Computed values

Mo (space group Im-3m, #229), atomic C adsorbate on the (110)-oriented surface, surface: vicinal (5 4 -1) (no reconstruction), step-edge direction: [1-11], terrace width: 11.5 Å, coverage: 1 C per 8.1 Å of step, adsorption site: step, coordination: 2 Mo (step edge) + 1 Mo (terrace) by DFT (PBEsol) → height relative to the unrelaxed step edge 1.00 Å, lateral distance from the unrelaxed step edge (positive towards the lower terrace) -0.97 Å, d$_{min}$(C-Mo) 1.99 Å
cyclo-C(CCH$_{3}$)CCHCHCH adsorption structure on NiSi(111) with Ni/Si surface termination by rev-vdW-DF2 → net charge of the adsorbed species by Bader analysis -1.85 e, work function shift on adsorption at 1 adsorbate per 1.16 nm² -0.53 eV, largest harmonic frequency of the adsorbed species 3135 cm⁻¹